DFT results

| Formula | Symmetry | Case | Theory | Remark | Result |
|---|---|---|---|---|---|
| CuCrSnS₄ | Imma, orthorhombic | substitutional Hf impurity at the Sn site (Hf_Sn), 1/4 substitution | PBEsol+U | - | net magnetic moment of the simulation cell (spin only) 0.001 μ_B; highest spin magnetic moment among all atomic sites 3.103 μ_B |
| AlTaN₂O | Cc, monoclinic | substitutional Ti impurity at the Ta site (Ti_Ta), 1/6 substitution | r²SCAN | - | net magnetic moment of the simulation cell (spin only) 1 μ_B; highest spin magnetic moment among all atomic sites 0.553 μ_B |
| Na2NiO2 | Immm | neutral Na-on-Ni antisite, 35-atom cell | AM05 | - | net magnetic moment of the simulation cell (spin only) 1 μ_B; highest spin magnetic moment among all atomic sites 0.172 μ_B |
| SnSe2 | - | Bi substituting for Sn in a sheet, 14.3% Bi | GGA-PBE | doubtful: the moment doesn't fit the electron count, so bands are partly filled on this k-mesh | net magnetic moment of the simulation cell (spin only) 0.778 μ_B; highest spin magnetic moment among all atomic sites 0.057 μ_B |
| Hf₃ZrSe₅Te₃ | Pm, monoclinic | substitutional I impurity at the Se site (I_Se) (site 2 of 5), 1/10 substitution | GGA-PBE | doubtful | net magnetic moment of the simulation cell (spin only) 0.000 μ_B; highest spin magnetic moment among all atomic sites 0.000 μ_B |
| GaAlGeO5 | Pc | Cd substituting for Ga (6-fold site), 1 in 4 | GGA-PBE | doubtful | net magnetic moment of the simulation cell (spin only) 0.500 μ_B; highest spin magnetic moment among all atomic sites 0.115 μ_B |
| ordered Mg₀.₇₅Zn₀.₂₅O | Pm3̄m, cubic | substitutional In impurity at the Mg site (In_Mg), 1/12 substitution | GGA-PBEsol | doubtful | net magnetic moment of the simulation cell (spin only) 0.330 μ_B; highest spin magnetic moment among all atomic sites 0.021 μ_B |
| GaS | - | substitutional Sn impurity at the Ga site (Sn_Ga) in a sheet, 1/18 substitution | HSE03 | doubtful | net magnetic moment of the simulation cell (spin only) 1 μ_B |
| BaSrTi₂O₆ | I4mm, tetragonal | substitutional F impurity at the O site (F_O) (6-fold site), 1/24 substitution | GGA-PBEsol | doubtful | net magnetic moment of the simulation cell (spin only) 0.454 μ_B; highest spin magnetic moment among all atomic sites 0.056 μ_B |
| Cu2ZnGeTe4 | I-4 | Co substituting for Cu (site 1 of 2), under +0.8% of biaxial strain in the (001) plane, 25% Co | r²SCAN | doubtful: the moment doesn't fit the electron count, so bands are partly filled on this k-mesh | net magnetic moment of the simulation cell (spin only) 2.125 μ_B; highest spin magnetic moment among all atomic sites 1.976 μ_B |
| Ni₃Zn₂O₈ | P6₃mc, hexagonal | substitutional N impurity at the O site (N_O) (next to 3 Ni), 1/16 substitution | GGA-PBE | - | net magnetic moment of the simulation cell (spin only) 0.998 μ_B; highest spin magnetic moment among all atomic sites 0.149 μ_B |
| 2H delafossite CuAlO₂ | - | neutral F in an interstitial position (Fᵢ), cell size N_atoms = 32 | PBE+D4 | - | net magnetic moment of the simulation cell (spin only) 1 μ_B; highest spin magnetic moment among all atomic sites 0.248 μ_B |